ordered In0.5Ga0.5As0.25P0.5Sb0.25 in P2, no. 3, pressure: 1 GPa; HSEsol; theoretical direct band gap 0.567 eV
LaBiIn2O6 in Imm2, no. 44; WC; theoretical band gap Eg 2.81 eV
Gd3NiAg2 in P4/mmm, no. 123; r2SCAN meta-GGA; compression modulus 72 GPa
MgZnSi2Sb4 in I-4; HSE12s; theoretical band gap Eg 1.11 eV